First-principles data

| crystal | space group | system | functional | remark | result |
|---|---|---|---|---|---|
| InAl3N2As2 | P3m1 | (11-20) surface, 7.3 Å film | r2SCAN meta-GGA | doubtful: it includes the strain energy of another functional's geometry | E$_{surf}$ 0.44 J m-2 |
| 2H-TaS2 | P63/mmc | - | SCAN+rVV10 | - | electronic DOS in a window of about ±0.4 eV centered on the Fermi energy 0.610 states/eV per atom |
| Pb2SSe | P4/nmm | (100) surface, 13.0 Å film | TASK | - | CBM depth below vacuum 2.58 eV |
| YCu$_3$O$_4$ | Pm-3n, No. 223 | F atom occupying an O lattice site (F$_\text{O}$), substituted fraction x = 1/16 | HSE06 hybrid DFT | - | substitutional energy -1.14 eV |